First-principles data

Formula	System	Method	Remark	Result
orthorhombic HfO2 (space group Pbca, antipolar)	coherent with the (011) plane of the polar phase at +1% biaxial strain, in its own most stable orientation	r2SCAN+rVV10	-	volume/cation 33.34 Å^3; average in-plane stress (positive = tensile, negative = compressive) 5.3 GPa
InGaZnO4 quenched into the amorphous state at 3 K ps⁻¹	In atom (bonded to 5 O and 1 H; to 6 O without the defect; 2.27 Å from the defect) at an O vacancy holding two H (charge +2; as one H on metal and a hydroxyl; the missing O was bonded to 2 In and 1 Ga; nearest metals Ga at 1.9 Å, In at 2.0 Å, In at 2.3 Å, Ga at 3.3 Å and Zn at 3.6 Å)	r²SCAN	such values missed their lab check, which had only other elements; a learned potential made the glass	¹¹⁵In NQCC (C_Q) 255 MHz; asymmetry ηQ of the quadrupole coupling tensor 0.44